formula & symmetry & system & theory & remark & result \\
\hline
gas-phase Ir(CO)4⁺ production via e⁻ + Ir(SiH3)(CO)4 → Ir(CO)4⁺ + SiH3 + 2e⁻ & - & - & ωB97M-V//ωB97X-D3(BJ) & not checked against measurements & thermodynamic threshold (T = 0 K) 9.70 eV \\
aluminum diboride & No. 191 & - & optB88-vdW//rev-vdW-DF2 & not checked against measurements & Gibbs free energy of formation at 200 °C (harmonic approximation) -0.044 eV per atom; Gibbs free energy of formation at 300 °C (harmonic approximation) -0.044 eV per atom; Gibbs free energy of formation at 400 °C (harmonic approximation) -0.045 eV per atom \\
clean Al(100) surface after uptake of 18.9 Cl atoms/nm² & - & periodic surface cell, 1.27 nm² in area & r²SCAN+rVV10 & a rebuilt layer, which a real surface needn't reach; this method missed its lab check on level shifts & φ 5.47 eV; change in work function from the unmodified surface 1.05 eV \\
polar orthorhombic ZrO2 (space group 29) with cation-site Mg at 3.12% and compensating O vacancies on 1.56% of the O sublattice & - & (001)-oriented film at 0% epitaxial strain, biaxial, one Zr31MgO63 special quasirandom structure, uniform switching through the t-phase & r²SCAN+rVV10 & not checked against measurements & ferroelectric switching barrier 32.5 meV per formula unit; ΔE between final and initial polarization states, E_final − E_initial, with dopants kept on their original sites 7.9 meV per formula unit; half the switched polarization along c 49.4 μC/cm² \\
amorphous In-Ga-Zn oxide (In:Ga:Zn = 3:1:2) & - & O atom (neighbours Ga at 1.84 Å (which has 5 O), In at 2.07 Å (4 O), In at 2.15 Å (6 O); 3.86 Å from the defect) at interstitial H (charge -1; as H on metal; nearest metals Zn at 1.7 Å, In at 1.9 Å, In at 2.8 Å, Zn at 3.0 Å and Zn at 3.2 Å) & HSE06 ΔSCF on r²SCAN geometries & not checked against measurements; a learned potential made the glass; usually not the lowest form at this charge; includes a lasting rearrangement of the glass; without the cell's charged background, about 0.2 eV higher per unit of positive charge & O 1s binding energy relative to the average for oxygen in the defect-free film -0.04 eV \\
Al5W & P6322 & r2SCAN structure & PBEsol + Boltzmann transport with a constant mean free path & the same calculation in r2SCAN missed its lab check & apparent Hall density at T = 295 K based on the magnitude of the average RH 1.68 ×10²² cm⁻³; 295 K Hall mobility per nm of MFP 1.50 cm²/(V s) \\
Ba5Al5Pb & No. 187 & geometry optimized at the r²SCAN level & PBEsol + Boltzmann transport with a constant mean free path & not checked against measurements & transverse orbital magnetoresistance Δρ/ρ at Bλ = 100 T nm (averaged over three axes) 1.8 %; transverse orbital magnetoresistance Δρ/ρ at Bλ = 1000 T nm (averaged over three axes) 38 %; ordinary (orbital) longitudinal magnetoresistance averaged over three axes at a field–mean-free-path product of 100 T nm 0.61 %; ordinary (orbital) longitudinal magnetoresistance averaged over three axes at a field–mean-free-path product of 1000 T nm 10 % \\
SrNi4Sn2 & No. 140 & geometry optimized at the r²SCAN level & DFT-PBEsol & - & average Fermi velocity 3.38 ×10⁵ m/s \\
gaseous SnHF2⁻ & - & singlet, anion of: difluorohydridotin & ωB97X-D3(BJ) & - & q_Hirshfeld(Sn) 0.03 e; q_Hirshfeld(H) -0.20 e; net charge on each F atom from Hirshfeld population analysis -0.41 e \\
the reaction H2* + Cl* → HCl* + H* on Si-terminated ZrSi2(021) (axes c < a < b) & - & - & r²SCAN+rVV10//rev-vdW-DF2 & the same calculation in rev-vdW-DF2 missed its lab check & barrier height from the separately adsorbed reactants 1.40 eV \\
GaBr3 adsorbed on bare Cu(111) & - & coverage 1.14 per nm², reacted: split into GaBr (on Cu) and 2 × Br (on Cu), 2 Br-Ga bonds opened & r²SCAN+rVV10 & this method missed its lab check; counts from the monomer, though the vapour can be largely dimers; other products may be lower & reactive chemisorption energy, gas-phase reference (negative = exothermic) -2.96 eV \\
surface reaction SiH2Cl2(ad) → SiHCl2(ad) + H(ad) on the Si termination of C54-TiSi2(111) in the presence of 8.8 preadsorbed Br atoms per nm² & - & slab area 1.36 × 10⁻¹⁴ cm² per cell & harmonic transition-state theory on RPBE//rev-vdW-DF2 & the layer has a lower arrangement that the search missed; the surface itself rearranges; counts from the reactant's rearranged layer; the top may be too high, as its layer is in a higher form than the reactant's; the search may have missed a lower arrangement of the layer; may include a further rebuilding of the surface; the layer is metastable & base-10 logarithm of the reaction probability per incident gas molecule at 300 °C, if not blocked by the layer -30.1 \\